Crystal & Symmetry & System & Method & Remark & Result \\
\hline
trigonal ordered Mg0.2Zn0.8S & No. 156 & holes & r²SCAN+SOC & - & peak thermoelectric power factor per relaxation time at 300 K 5.7 ×10¹⁰ W/(m K² s); peak thermoelectric power factor per relaxation time at 600 K 17 ×10¹⁰ W/(m K² s); peak thermoelectric power factor per relaxation time at 900 K 32 ×10¹⁰ W/(m K² s) \\
MgO & P63/mmc & electrons & r²SCAN+SOC & - & peak thermoelectric power factor per relaxation time at 300 K 2.6 ×10¹⁰ W/(m K² s); peak thermoelectric power factor per relaxation time at 600 K 6.7 ×10¹⁰ W/(m K² s); peak thermoelectric power factor per relaxation time at 900 K 11 ×10¹⁰ W/(m K² s) \\
orthorhombic CaSn4Te5 & No. 71 & electrons & r²SCAN+SOC & The undoped crystal's own electrons and holes change the coefficient by 10 μV/K or more up to 10¹⁸ per cm³ at 600 K and up to 10¹⁹ at 900 K, and the second set's often at heavier doping and lower temperature too. Those values, of which some even have their sign reversed, hang on the gap, and on giving electrons and holes the same relaxation time. r2SCAN usually makes a gap too narrow. HSE06 gives these bands a gap of 0.40 eV & maximum power factor divided by relaxation time at 600 K with a Seebeck coefficient magnitude of at least 100 μV/K 56 ×10¹⁰ W/(m K² s) \\
orthorhombic NbO2I & No. 62 & electrons & HSE06+SOC & - & peak thermoelectric power factor per relaxation time at 300 K 14 ×10¹⁰ W/(m K² s); peak thermoelectric power factor per relaxation time at 600 K 35 ×10¹⁰ W/(m K² s); peak thermoelectric power factor per relaxation time at 900 K 56 ×10¹⁰ W/(m K² s) \\